Simulation summary

formula & system & theory & remark & result \\
\hline
amorphous InGaO_x (In/Ga = 3/1) & Ga atom (neighbours O at 1.86, 1.88, 1.90, 2.00 and 2.15 Å; nearest metal Ga at 2.96 Å; 2.19 Å from the defect) at an O vacancy (charge +2; the missing O was bonded to 3 In and 1 Ga; nearest metals In at 2.0 Å, In at 2.0 Å, Ga at 2.2 Å, In at 2.6 Å and Ga at 3.7 Å) & r2SCAN & such values missed their lab check; a learned potential made the glass; the sign means little, as η is near 1 & quadrupole coupling C_Q of ⁷¹Ga 13.2 MHz; field-gradient asymmetry η 0.97 \\
amorphous InGaO_x (In/Ga = 1/5) & Ga atom (bonded to 5 O; 3.68 Å from the defect) at an O vacancy holding one H (charge -1; as H on metal; the missing O was bonded to 3 Ga; nearest metals Ga at 1.8 Å, Ga at 1.8 Å, Ga at 2.0 Å, Ga at 3.3 Å and Ga at 3.6 Å) & LAK on r2SCAN geometries & such values missed their lab check; a learned potential made the glass; metals trap two of the electrons, and in HSE06 such forms are almost never as stable as charge +1 & quadrupole coupling C_Q of ⁷¹Ga -13.5 MHz \\
amorphous In-Ga-Zn oxide (In:Ga:Zn = 2:1:3) & Ga atom (bonded to 4 O; 3.18 Å from the defect) at an O vacancy (charge 0; the missing O was bonded to 2 In, 1 Ga and 1 Zn; nearest metals In at 2.3 Å, In at 2.4 Å, Zn at 2.5 Å, Ga at 3.0 Å and Zn at 3.2 Å) & r2SCAN & such values missed their lab check; a learned potential made the glass & quadrupole coupling C_Q of ⁷¹Ga 19.2 MHz; field-gradient asymmetry η 0.75 \\
In-Ga-Zn oxide (amorphous, 5:1:6 metal atomic ratio) & Ga atom (bonded to 5 O; to 4 O without the defect; 3.27 Å from the defect) at an O vacancy (charge +2; the missing O was bonded to 4 Zn; nearest metals Zn at 2.0 Å, Zn at 2.1 Å, Zn at 2.1 Å, Zn at 2.3 Å and Ga at 3.3 Å) & LAK on r2SCAN geometries & such values missed their lab check; a learned potential made the glass & quadrupole coupling C_Q of ⁷¹Ga -15.7 MHz \\
amorphous GaZnO_x (Ga/Zn = 2/1) & Ga atom (bonded to 4 O; 3.34 Å from the defect) at interstitial H (charge +1; as a hydroxyl; nearest metals Ga at 2.4 Å, Ga at 2.4 Å, Ga at 2.6 Å, Ga at 2.9 Å and Ga at 2.9 Å) & HSE06 on r2SCAN geometries & such values missed their lab check; a learned potential made the glass; includes a lasting rearrangement of the glass & quadrupole coupling C_Q of ⁷¹Ga -18.4 MHz \\
amorphous In-Ga oxide (In:Ga = 2:1) & Ga atom (neighbours O at 1.88, 1.89, 1.90 and 2.00 Å; H at 1.77 Å; nearest metal In at 2.96 Å; 1.77 Å from the defect) at interstitial H (charge -1; as H on metal; nearest metals Ga at 1.8 Å, In at 1.9 Å, Ga at 2.5 Å, Ga at 2.9 Å and Ga at 3.1 Å) & LAK on r2SCAN geometries & such values missed their lab check; a learned potential made the glass; usually not the lowest form at this charge & quadrupole coupling C_Q of ⁷¹Ga -11.4 MHz; field-gradient asymmetry η 0.51 \\
In-Ga-Zn oxide (amorphous, 1:3:6 metal atomic ratio) & Ga atom (bonded to 4 O; 4.00 Å from the defect) at an O vacancy with one H 2.5 Å away (charge -1; as H on metal; the missing O was bonded to 1 Ga and 2 Zn; the metals nearest to the vacant site are Zn at 1.3 Å, Ga at 1.7 Å, Ga at 2.8 Å, Zn at 2.9 Å and Zn at 3.4 Å) & HSE06 on r2SCAN geometries & such values missed their lab check; a learned potential made the glass; metals trap two of the electrons, and in HSE06 such forms are almost never as stable as charge +1 & quadrupole coupling C_Q of ⁷¹Ga 10.6 MHz \\
a-Ga$_2$O$_3$ & Ga atom (bonded to 5 O; 3.39 Å from the defect) at interstitial H (charge -1; as H on metal; nearest metals Ga at 1.5 Å, Ga at 2.6 Å, Ga at 2.6 Å, Ga at 2.7 Å and Ga at 3.4 Å) & r2SCAN & such values missed their lab check; a learned potential made the glass; usually not the lowest form at this charge & quadrupole coupling C_Q of ⁷¹Ga -27.1 MHz; field-gradient asymmetry η 0.24 \\
In-Ga-Zn oxide (amorphous, 10:1:1 metal atomic ratio) & Ga atom (bonded to 4 O; 3.36 Å from the defect) at interstitial H (charge +1; as a hydroxyl; nearest metals Zn at 2.5 Å, In at 2.7 Å, In at 2.8 Å, In at 2.8 Å and In at 3.4 Å) & LAK on r2SCAN geometries & such values missed their lab check; a learned potential made the glass & quadrupole coupling C_Q of ⁷¹Ga 19.1 MHz \\
amorphous InGaO_x (In/Ga = 1/1) & Ga atom (bonded to 4 O; to 5 O without the defect; 2.37 Å from the defect) at an O vacancy holding two H (charge +2; as one H on metal and a hydroxyl; the missing O was bonded to 3 In and 1 Ga; nearest metals In at 2.0 Å, In at 2.2 Å, Ga at 2.4 Å, In at 2.8 Å and In at 3.8 Å) & r2SCAN & such values missed their lab check; a learned potential made the glass & quadrupole coupling C_Q of ⁷¹Ga -31.3 MHz; field-gradient asymmetry η 0.87 \\
amorphous Ga-Zn oxide (Ga:Zn = 5:1) & Ga atom (bonded to 4 O; 3.32 Å from the defect) at interstitial H (charge +1; as a hydroxyl; nearest metals Ga at 2.3 Å, Ga at 2.3 Å, Ga at 2.5 Å, Ga at 3.3 Å and Ga at 3.3 Å) & r2SCAN & such values missed their lab check; a learned potential made the glass & quadrupole coupling C_Q of ⁷¹Ga 37.0 MHz; field-gradient asymmetry η 0.25 \\
In-Ga-Zn oxide (amorphous, 3:1:1 metal atomic ratio) & Ga atom (bonded to 4 O; 3.35 Å from the defect) at interstitial H (charge -1; as H on metal; nearest metals In at 1.8 Å, In at 1.9 Å, In at 3.1 Å, In at 3.3 Å and Ga at 3.4 Å) & r2SCAN & such values missed their lab check; a learned potential made the glass; usually not the lowest form at this charge & quadrupole coupling C_Q of ⁷¹Ga 12.9 MHz; field-gradient asymmetry η 0.62 \\
In-Ga-Zn oxide (amorphous, 4:1:1 metal atomic ratio) & Ga atom (neighbours O at 1.84, 1.85 and 1.87 Å; H at 1.59 Å; nearest metal Ga at 3.27 Å; 1.59 Å from the defect) at an O vacancy holding one H (charge +1; as H on metal; the missing O was bonded to 2 In and 1 Ga; nearest metals Ga at 1.7 Å, In at 2.4 Å, In at 2.6 Å, In at 3.3 Å and In at 3.6 Å) & r2SCAN & such values missed their lab check; a learned potential made the glass; the sign means little, as η is near 1 & quadrupole coupling C_Q of ⁷¹Ga 9.0 MHz; field-gradient asymmetry η 0.95 \\
amorphous InGaZnO4 (cooled at 3 K/ps) & Ga atom (bonded to 5 O; 3.66 Å from the defect) at an O vacancy holding one H (charge -1; as H on metal; the missing O was bonded to 2 Ga and 2 Zn; nearest metals Ga at 1.6 Å, Zn at 1.7 Å, Zn at 2.0 Å, Ga at 2.5 Å and Zn at 3.4 Å) & LAK on r2SCAN geometries & such values missed their lab check; a learned potential made the glass; it may ionize in a larger cell; metals trap two of the electrons, and in HSE06 such forms are almost never as stable as charge +1 & quadrupole coupling C_Q of ⁷¹Ga 5.9 MHz \\
In-Ga-Zn oxide (amorphous, 2:3:1 metal atomic ratio) & Ga atom (bonded to 4 O at 1.81 to 1.92 Å) (the higher in coupling of 2 such), defect-free, quenched sample 8 & r2SCAN & such values missed their lab check; a learned potential made the glass & quadrupole coupling C_Q of ⁷¹Ga 33.6 MHz; field-gradient asymmetry η 0.44 \\
amorphous GaZnO_x (Ga/Zn = 1/2) & Ga atom (bonded to 4 O; 2.49 Å from the defect) at an O vacancy (charge +2; the missing O was bonded to 2 Ga and 2 Zn; nearest metals Zn at 2.1 Å, Ga at 2.2 Å, Ga at 2.5 Å, Zn at 2.6 Å and Zn at 3.1 Å) & HSE06 on r2SCAN geometries & such values missed their lab check; a learned potential made the glass; includes a lasting rearrangement of the glass & quadrupole coupling C_Q of ⁷¹Ga 36.6 MHz \\